Formula  Symmetry  Case  Functional  Remark  Result
BeCdSn₂Bi₄  I-4, no. 82  -  r2SCAN+rVV10+SOC  -  DOS within ~0.2 eV of EF 0.115 states/eV per atom
Sc4CS3  I4/mmm  -  PBEsol  -  DOS within ~0.2 eV of EF 0.348 states/eV per atom; Voigt–Reuss–Hill shear modulus 80.45 GPa; isotropic Young's modulus in the Voigt–Reuss–Hill (VRH) scheme 195.8 GPa; elastic stiffness c11 283.9 GPa; elastic stiffness c12 38.65 GPa; elastic stiffness c13 39.20 GPa
PtV₂Si₂  P4/mbm, no. 127  -  OFR2  -  DOS within ~0.2 eV of EF 0.823 states/eV per atom
CaLaAuCu  P3m1, no. 156  -  HSE06  -  DOS within ~0.2 eV of EF 0.698 states/eV per atom; mean Fermi speed 3.803 10⁵ m/s
YPtPdIn  F-43m  -  HSE06  -  DOS within ~0.2 eV of EF 0.399 states/eV per atom; mean Fermi speed 8.370 10⁵ m/s; Voigt–Reuss–Hill shear modulus 31.99 GPa; isotropic Young's modulus in the Voigt–Reuss–Hill (VRH) scheme 88.15 GPa; elastic stiffness c11 152.3 GPa; elastic stiffness c12 104.1 GPa
C15b ZrNi₅  -  -  rMS-RPBEl  doubtful: the cells may be in different spin or electronic states, so their differences needn't come from the stated change  DOS within ~0.2 eV of EF 0.771 states/eV per atom
BaRuCoAs₂  I-4m2, no. 119  -  HSE06  -  DOS within ~0.2 eV of EF 0.310 states/eV per atom; Voigt–Reuss–Hill shear modulus 51.35 GPa; isotropic Young's modulus in the Voigt–Reuss–Hill (VRH) scheme 128.8 GPa; elastic stiffness c11 186.8 GPa; elastic stiffness c12 50.28 GPa; elastic stiffness c13 55.55 GPa
VWCN  P3m1  -  PBEsol  -  DOS within ~0.2 eV of EF 0.222 states/eV per atom; mean Fermi speed 2.739 10⁵ m/s; Voigt–Reuss–Hill shear modulus 270.2 GPa; isotropic Young's modulus in the Voigt–Reuss–Hill (VRH) scheme 651.5 GPa; elastic stiffness c11 689.5 GPa; elastic stiffness c12 220.7 GPa
Co₃GaAl₂  P4/mmm, no. 123  -  PBEsol  -  DOS within ~0.2 eV of EF 0.556 states/eV per atom; Voigt–Reuss–Hill shear modulus 109.1 GPa; isotropic Young's modulus in the Voigt–Reuss–Hill (VRH) scheme 276.2 GPa; elastic stiffness c11 291.8 GPa; elastic stiffness c12 150.8 GPa; elastic stiffness c13 147.5 GPa
Ta₂MoGa  P4/mmm, no. 123  -  optB88-vdW  -  DOS within ~0.2 eV of EF 0.643 states/eV per atom
MgPd2In3  P6/mmm  -  MGGAC  -  DOS within ~0.2 eV of EF 0.348 states/eV per atom
YScCSe  P6₃mc, no. 186  -  PBEsol  -  DOS within ~0.2 eV of EF 0.089 states/eV per atom; Voigt–Reuss–Hill shear modulus 75.90 GPa; isotropic Young's modulus in the Voigt–Reuss–Hill (VRH) scheme 186.2 GPa; elastic stiffness c11 203.3 GPa; elastic stiffness c12 68.16 GPa; elastic stiffness c13 61.76 GPa
GdCuMnGe₂  I-4m2, no. 119  (100) in-plane biaxial strain of -1.2%  PBEsol  -  DOS within ~0.2 eV of EF 0.532 states/eV per atom; DOS spin polarization near EF -27.72 %; highest spin moment of any atom 7.059 Bohr magnetons; energy difference ΔE with respect to the unstrained lattice 3.020 meV atom⁻¹; direction-averaged in-plane stress σip (positive for tension) -2.466 GPa
BiIn₃Te₆  R3m, no. 160  -  optB88-vdW  -  DOS within ~0.2 eV of EF 0.337 states/eV per atom
L12 TiPt₃  Pm-3m, no. 221  -1% axial strain in the [111] direction  optB86b-vdW  -  DOS within ~0.2 eV of EF 0.458 states/eV per atom; mean Fermi speed 2.458 10⁵ m/s; energy difference ΔE with respect to the unstrained lattice 1.823 meV atom⁻¹; uniaxial normal stress (compression negative) -3.778 GPa
SrAu₂Ga  C2/m, no. 12  cell parameters taken from SrCu₂Ga  HISS  -  DOS within ~0.2 eV of EF 0.365 states/eV per atom; mean Fermi speed 9.001 10⁵ m/s